{"compound": "wurtzite AlN", "space_group": "P63mc", "system": "Be on Al's site next to Ca on Al's site, charge -1, spin 1/2, about C1 symmetry, nucleus: Be with 4 N at 1.79 to 1.82 Å, part of the defect, 1.79 Å from the atom with the most spin", "method": "r2SCAN on HSE06 geometries", "isotropic ⁹Be HFCC a_iso [MHz]": 5.07, "axial hyperfine constant (A∥ − a_iso)/2 of the ⁹Be nucleus [MHz]": -0.87, "⁹Be nuclear quadrupolar coupling constant CQ [MHz]": 0.32, "atomic spin population (Voronoi partitioning) [electrons]": -0.009}
{"compound": "wurtzite GaN", "space_group": "P63mc", "system": "Be on Ga's site next to In on Ga's site, charge 0, spin 1/2, about C1 symmetry, nucleus: Be with 3 N at 1.68 to 1.72 Å, part of the defect, 2.67 Å from the atom with the most spin", "method": "DD-PBE0 on HSE06 geometries", "isotropic ⁹Be HFCC a_iso [MHz]": 0.99, "axial hyperfine constant (A∥ − a_iso)/2 of the ⁹Be nucleus [MHz]": -0.50, "⁹Be nuclear quadrupolar coupling constant CQ [MHz]": 2.11, "atomic spin population (Voronoi partitioning) [electrons]": 0.005}